Simulation summary

1. isolated F⁰–Rh⁰ atom pair, lowest-energy state found, with respect to the isolated atoms: scalar-relativistic CCSD(T) (remark: not checked against measurements) interatomic potential energy U(r) at r = 1.3 Å 7.382 eV, interatomic potential energy U(r) at r = 1.4 Å 2.420 eV, interatomic potential energy U(r) at r = 1.5 Å -0.558 eV, interatomic potential energy U(r) at r = 1.6 Å -2.338 eV
2. interstitial hydrogen close to the interface between Al₂O₃ and GaN(0001), N-face (0001̄) GaN/amorphous Al₂O₃ interface 2, 4.6 Å on the a-Al₂O₃ side, bonded to 1 O in charge state +1, to 1 Al in charge state -1: DFT (r2SCAN) (remark: one site in one model; shallow levels aren't counted; its depth differs with its charge) equilibrium charge state with EF = E_VBM of GaN 1 e, most stable defect charge when the Fermi energy is at the bottom of the GaN conduction band -1 e
3. Ge1 Hf1 Mo1 (space group Pnma, orthorhombic), r2SCAN-optimized geometry with lattice parameters b < a < c: PBEsol + Boltzmann transport with a constant relaxation time (remark: the same calculation in r2SCAN missed its lab check on Hall coefficients for a constant mean free path; a component's sign depends on the scattering that is assumed) low-field ordinary Hall constant at 295 K for a field applied along the a direction (positive if hole-like) -2.77 ×10⁻¹⁰ m³/C, ordinary Hall coefficient for B ∥ b and ωcτ ≪ 1 at 295 K (RH < 0 for electrons) -6.09 ×10⁻¹⁰ m³/C, low-field ordinary RH (295 K, H ∥ c) -0.866 ×10⁻¹⁰ m³/C, 295 K ordinary Hall coeff. (low field, avg. over directions, − for electrons, + for holes) -3.24 ×10⁻¹⁰ m³/C
4. non-crystalline InGaZnO₄, Ga atom (neighbours O at 1.78, 1.85 and 1.87 Å; nearest metal Zn at 2.81 Å; 1.7 Å from the defect) with the most spin in its sphere at an O vacancy (charge +1; the missing O was bonded to 2 In, 1 Ga and 1 Zn; nearest metals Ga at 1.7 Å, In at 2.4 Å, Zn at 2.6 Å, In at 2.8 Å and Zn at 3.2 Å): HSE06 on r²SCAN geometries (remark: not checked against measurements; a learned potential made the glass; this method's Ga and In couplings were 30 to 70% too small in two measured radicals; the isotropic part lacks core polarization; this form is never the stable one in HSE06) ⁶⁹Ga isotropic hyperfine coupling constant 1629 MHz, smallest-magnitude principal value of the ⁶⁹Ga hyperfine tensor 1564 MHz, ⁶⁹Ga hyperfine principal value (intermediate in magnitude) 1565 MHz, gallium-69 principal hyperfine parameter A of largest magnitude 1758 MHz
5. tetragonal P42/nmc ZrO₂ with Ge substituting 6.25% of the cations, epitaxially strained to the (001) plane of the polar phase at +1% biaxial strain, in its own lowest-energy orientation, single Zr₃₀Ge₂O₆₄ SQS: r²SCAN+rVV10 (remark: the tetragonal cell is distorted, and is tetragonal only on average) density ρ 5.904 g/cm³, effective phonon frequency of the polar modes 248 cm-1
6. CH₃C(N)NC(CH₂)CHO(ads) → CH₃C(N)NC(CH₂)CO(ads) + H(ads) on the Cu(111) surface: rev-vdW-DF2 (remark: not checked against measurements) reaction energy for separately adsorbed reactants and products 0.51 eV
7. isolated Pb⁰–Bi⁰ atom pair, vs. Ecm, classical scattering on the repulsive part of V(r), lowest state found: scalar-relativistic ωB97M-V (remark: not checked against measurements) elastic momentum-transfer cross section Qm at 100 eV 6.45 Å², elastic momentum-transfer cross section Qm at 300 eV 4.33 Å², elastic momentum-transfer cross section Qm at 1000 eV 2.59 Å², elastic momentum-transfer cross section Qm at 3000 eV 1.48 Å²
8. diamond cubic Si (space group Fd-3m), In on Si's site next to interstitial O, charge +1, Cs symmetry, local vibrational mode: the 2nd highest of 2, mainly a stretch of Si-O: HSE06 at r²SCAN's lattice (remark: the structure may be metastable in r2SCAN) harmonic frequency calculated in the 64-atom host supercell with one k-point 620 cm-1
9. OH-terminated amorphous SiO₂ (4.1 OH nm⁻²), C atom (in a molecule with no bond to the surface; bonded to 2 H and 2 C; one of 2 alike) of intact adsorbed trimethyl(pyrrolidino)silane, θ = 0.69 nm⁻²: r²SCAN+rVV10 (remark: one small patch, and a learned potential made the glass; the surface is metastable, as it has a lower form; at best metastable, as a reacted form is lower) C-H bond distance 1.09 Å, lower end of the C–C bond-length range 1.53 Å, max. C-C bond distance 1.54 Å, vertical distance above the highest heavy atom of the adsorbate-free surface -0.7 Å
10. cubic-derived (Fm-3m) HfO₂ (111) film with 5 layers of metal ions and vacuum on both sides, each surface carrying 4 added H₂O per 44 Å²: r²SCAN+rVV10 (remark: not checked against measurements; the film left that phase as it relaxed, and what it became depends on the search; some molecules are loosely bound and turn easily; sensitive to the arrangement of H) avg. bond length of OH bound to 2 cations (higher-E_vac face) 2.30 Å, mean QTAIM charge of OH bonded to 2 cations at the surface with the higher vacuum energy level -0.72 e, mean Bader charge of H2O bound to no cations (at the face with the higher vacuum level) -0.01 e, average cation–H₂O bond length for H₂O coordinated to 1 cation on the higher-vacuum-level face 2.33 Å, mean Bader charge on H₂O coordinated to 1 cation on the higher-vacuum-level side 0.02 e
11. gaseous SiH3(NH2): PBE0-D3(BJ) r(Si-H) between the central atom and the ligand 1.485 Å, r(Si-N) between the central atom and the ligand 1.721 Å, q(Si) of the central atom, IAO 0.81 e, net Bader charge on the Si center 2.83 e
12. an isolated pair of neutral Cd and In atoms, lowest electronic state found, classical scattering by the repulsive part of the potential, by centre-of-mass energy: scalar-relativistic LDA (remark: not checked against measurements) elastic momentum-transfer cross section Qm at 100 eV 5.40 Å², elastic momentum-transfer cross section Qm at 300 eV 3.51 Å², elastic momentum-transfer cross section Qm at 1000 eV 1.96 Å², elastic momentum-transfer cross section Qm at 3000 eV 1.07 Å²
13. the reaction Cu(dmap)* + H* → Cu* + Hdmap* on Al-terminated θ-CuAl2(001), Hdmap: 1-dimethylamino-2-propanol, dmap: 1-dimethylamino-2-propoxide: harmonic transition-state theory on RPBE//rev-vdW-DF2 (remark: the surface itself rearranges; the saddle is only one stage's, and another may be higher; DFT didn't follow the whole path) log10 of the reverse rate constant in s⁻¹ at 300 °C, per site at unit coverages 9.9
14. additional molybdenum atom in the amorphous Si₂N₂O matrix, q = +1, EF = Eg/2 above the VBM, average of the lowest-energy sites of all cells: PBEsol on r²SCAN geometries (remark: not checked against measurements; a learned potential made the glass; the guest binds to a flaw of the glass in some cells; the glass settled further in some cells; this method may prefer other sites) heat of solution relative to bulk Mo 3.46 eV, solution energy relative to an isolated Mo atom -3.66 eV
15. non-crystalline In–Ga–Zn oxide with [In]:[Ga]:[Zn] = 1:3:2, Zn atom (bonded to 4 O at 1.89 to 2.07 Å), quenched structure 2, no defects: r²SCAN with semicore states (remark: such values missed their lab check; a learned potential made the glass) ⁶⁷Zn quadrupolar coupling constant C_Q 21.5 MHz
16. the gas-phase dissociative ionization e⁻ + ZrCl3I → ZrCl2I⁺ + Cl + 2 e⁻: PBE0-D3(BJ)//ωB97X-D3(BJ) (remark: not checked against measurements) thermochemical reaction threshold ΔE(0 K) 12.50 eV
17. amorphous Ga-Zn oxide (Ga:Zn = 1:5), Zn atom (bonded to 4 O at 1.91 to 2.02 Å) (the highest in coupling of 3 such), defect-free, quenched sample 1: DFT (r2SCAN) (remark: such values missed their lab check; a learned potential made the glass) ⁶⁷Zn quadrupolar coupling constant C_Q 23.9 MHz, EFG asymmetry parameter η 0.13
18. the reaction Zn(C2H5)2F* → Zn(C2H5)2* + F* on Mo(110): RPBE//rev-vdW-DF2 (remark: a bond is so stretched that an adsorbate may be little more than its pieces; the path may not begin at the reactant's pose; no saddle was found on the path) proposed-path barrier height above the adsorbed initial state 0.00 eV
19. gas-phase reaction GeH3(NEtMe) → GeH3(NHMe) + C2H4: transition-state theory on ωB97M(2)//PBE0-D3(BJ) (remark: not checked against measurements) log10 of the high-pressure-limit rate constant in s⁻¹ at 200 °C -16.9, log10 of the high-pressure-limit rate constant in s⁻¹ at 300 °C -11.6, log10 of the high-pressure-limit rate constant in s⁻¹ at 400 °C -7.9
20. amorphous In-Ga oxide (In:Ga = 1:5), In atom (neighbours O at 2.04, 2.08, 2.10, 2.18 and 2.19 Å; nearest metal Ga at 2.99 Å; 4.67 Å from the defect) at an O vacancy holding one H (charge 0; as H on metal; the missing O was bonded to 1 In and 2 Ga; nearest metals Ga at 1.8 Å, Ga at 2.0 Å, In at 2.1 Å, Ga at 3.6 Å and Ga at 3.6 Å): HSE06 on r²SCAN geometries (remark: a learned potential made the glass; it may ionize in a larger cell; this form is never the stable one in HSE06) s-like net spin within the atom's PAW radius 0.006 electrons, on-site p spin magnetisation within the PAW radius 0.000 electrons, nd↑ − nd↓ in the atom's PAW sphere 0.000 electrons
21. gadolinium and niobium co-doped tetragonal-phase ZrO₂ (P42/nmc), at 12.5% and 12.5% of cation sites, respectively, fully relaxed, single Zr₂₄Gd₄Nb₄O₆₄ SQS: DFT (r2SCAN) (remark: the same calculation in r2SCAN+rVV10 missed its lab check) direction-averaged clamped-strain static permittivity 37.6, ε_min^S (static, smallest principal value) 22.8, middle principal static relative permittivity at fixed strain 44.3, largest principal static dielectric constant at fixed strain 45.7
22. WF₆ on an otherwise clean W(110) surface, coverage 0.88 × 10¹⁴ cm⁻², molecular state: r²SCAN+rVV10 (remark: at best metastable, as a reacted form is lower in r2SCAN+rVV10) E_def(surface) 0.28 eV, adsorbate distortion energy 3.30 eV, ΔE_int of the deformed adsorbate and slab -5.77 eV, adsorption energy contribution from nonlocal vdW correlation -0.52 eV
23. zinc- and zirconium-codoped wurtzite AlN, with 4.17% and 4.17% of cation sites occupied, respectively, fully relaxed, single Al₄₄Zn₂Zr₂N₄₈ SQS: r²SCAN+rVV10 density ρ 3.540 g/cm³, effective polar phonon frequency (⊥ c) 654 cm-1, effective polar phonon frequency along the c axis 586 cm-1
24. polar orthorhombic (Pca21) HfO2 with Fe on 12.5% of the cation sites and compensating vacancies on 3.12% of the O sites, stress-free, one quasi-random Hf28Fe4O62 cell, uniform polarization reversal with the polar and spacer layers swapping roles: DFT (PBEsol) (remark: not checked against measurements; an electronic state is unsure) energy difference between the reversed and initial states at fixed dopant positions 45.2 meV per formula unit, c-axis spontaneous polarization, half the polarization change on switching 45.7 μC/cm²